First-principles data

hexagonal lanthana (P-3m1), oxygen-site nitrogen (NO), net spin 0 μB at charge +7 and 1 μB at charge +6, in a metastable form at charge +6 by r2SCAN + one-dimensional multiphonon theory with HSE06 coupling (remark: it has rearranged away from the named sites; one charge is never the lowest (negative U); an unsure charge correction; the carrier changes its orbital on the way; from an extrapolated curve; other routes probably dominate; such values missed their lab check badly, and real capture can be far faster) => electron-capture cross section of the +7 charge state at 300 K, direct multiphonon process 3.1e-15 cm²
α-aluminum oxide (R-3c), aluminum-site magnesium (MgAl), net spin 2 μB at charge +1 and 1 μB at charge 0 by DD-r2SCAN + one-dimensional multiphonon theory with HSE06 coupling (remark: from an extrapolated curve; such values missed their lab check badly, and real capture can be far faster) => hole capture cross-section σ_p at 300 K via direct multiphonon emission, defect charge q = 0 before capture 2.1e-15 cm²
HfZrO4 (Pc), C on O's site, on the O site with 2 Hf + 2 Zr neighbours at a mean 2.19 Å, net spin 0 μB at charge +2 and 1 μB at charge +1, in a metastable form at charge +2 by DD-r2SCAN + one-dimensional multiphonon theory with HSE06 coupling (remark: one charge is never the lowest (negative U); other routes probably dominate; depends on where the coupling is taken; such values missed their lab check badly, and real capture can be far faster) => electron-capture cross section of the +2 charge state at 300 K, direct multiphonon process 4.1e-21 cm²
wurtzite beryllia (P63mc), oxygen-site fluorine (FO), net spin 1 μB at charge -2 and 0 μB at charge -3, in a metastable form at charge -2 by r2SCAN + one-dimensional multiphonon theory with HSE06 coupling (remark: it has rearranged away from the named sites; one charge is never the lowest (negative U); one vibration describes it poorly; the repulsion is overstated; depends on where the coupling is taken; such values missed their lab check badly, and real capture can be far faster) => electron-capture cross section of the -2 charge state at 300 K, direct multiphonon process 2.6e-24 cm²
monoclinic hafnia, hafnium–oxygen divacancy (VHf–VO), on the O site with 3 Hf neighbours at a mean 2.08 Å, net spin 0 μB at charge -2 and 1 μB at charge -3, in a metastable form at charge -3 by r2SCAN + one-dimensional multiphonon theory with HSE06 coupling (remark: such values missed their lab check badly, and real capture can be far faster) => electron-capture cross section of the -2 charge state at 300 K, direct multiphonon process 4.1e-23 cm²
beta-Si3N4 (P63/m), Ge on Si's site next to Ge on Si's site, net spin 1 μB at charge -1 and 0 μB at charge -2, in a metastable form at charge -2 by DD-r2SCAN + one-dimensional multiphonon theory with HSE06 coupling (remark: one charge is never the lowest (negative U); such values missed their lab check badly, and real capture can be far faster) => electron-capture cross section of the -1 charge state at 300 K, direct multiphonon process 4.4e-17 cm²
sinoite (disilicon dinitride oxide), silicon-site chromium (CrSi), net spin 3 μB at charge -3 and 4 μB at charge -4 by HISS + one-dimensional multiphonon theory with HSE06 coupling (remark: one charge is never the lowest (negative U); the same atoms are lower as another defect; the spin is unsure; an unsure charge correction; the repulsion is overstated; such values missed their lab check badly, and real capture can be far faster) => electron-capture cross section of the -3 charge state at 300 K, direct multiphonon process 1.8e-23 cm²
baddeleyite (zirconium dioxide), zirconium-site gold (AuZr), net spin 1 μB at charge 0 and 0 μB at charge -1 by DD-r2SCAN + one-dimensional multiphonon theory with HSE06 coupling (remark: one charge is never the lowest (negative U); the host also self-traps holes; from an extrapolated curve; other routes probably dominate; such values missed their lab check badly, and real capture can be far faster) => hole capture cross-section σ_p at 300 K via direct multiphonon emission, defect charge q = -1 before capture 5.9e-15 cm²
bixbyite In2O3 (Ia-3), Se on O's site, net spin 1 μB at charge +1 and 0 μB at charge 0 by r2SCAN + one-dimensional multiphonon theory with HSE06 coupling (remark: one charge is never the lowest (negative U); the host also self-traps holes; from an extrapolated curve; depends on where the coupling is taken; such values missed their lab check badly, and real capture can be far faster) => hole capture cross-section σ_p at 300 K via direct multiphonon emission, defect charge q = 0 before capture 1.5e-15 cm²
zinc blende Si0.5Ge0.5, complex formed by silicon-site carbon and a hydrogen interstitial defect (C_Si–H_i), an ordered alloy, net spin 1 μB at charge 0 and 0 μB at charge -1, in a metastable form at charge -1 by HSE06 + one-dimensional multiphonon theory (remark: the same atoms are lower as another defect; from an extrapolated curve; other routes probably dominate; such values missed their lab check badly, and real capture can be far faster) => hole capture cross-section σ_p at 300 K via direct multiphonon emission, defect charge q = -1 before capture 1.7e-20 cm², hole capture cross-section σ_p at 150 K via direct multiphonon emission, defect charge q = -1 before capture 7.7e-24 cm², hole capture cross-section σ_p at 450 K via direct multiphonon emission, defect charge q = -1 before capture 7.7e-19 cm², direct multiphonon rate coefficient for hole capture at T = 300 K into the defect with initial charge q = -1 3e-13 cm³/s, E_a of the hole-capture cross-section σ_p(T) around 300 K (initial charge state q = -1) 0.27 eV
rutile (titania), titanium-site iridium (IrTi), net spin 3 μB at charge +2 and 2 μB at charge +1 by HSE06 + one-dimensional multiphonon theory (remark: depends on the cell's size; from an extrapolated curve; other routes probably dominate; such values missed their lab check badly, and real capture can be far faster) => electron-capture cross section of the +2 charge state at 300 K, direct multiphonon process 1.8e-21 cm², electron-capture cross section of the +2 charge state at 150 K, direct multiphonon process 6.4e-22 cm², electron-capture cross section of the +2 charge state at 450 K, direct multiphonon process 7.7e-21 cm², direct multiphonon rate coefficient for electron capture at T = 300 K into the defect with initial charge q = +2 2.2e-14 cm³/s, thermal activation energy of σ_n near 300 K, electron capture at q = +2 0.07 eV
tetragonal STO (I4/mcm), titanium-site gold (AuTi), net spin 1 μB at charge 0 and 0 μB at charge -1 by DD-r2SCAN + one-dimensional multiphonon theory with HSE06 coupling (remark: one charge is never the lowest (negative U); depends on the cell's size; may include a distortion of the host itself; such values missed their lab check badly, and real capture can be far faster) => electron-capture cross section of the 0 charge state at 300 K, direct multiphonon process 9.8e-16 cm²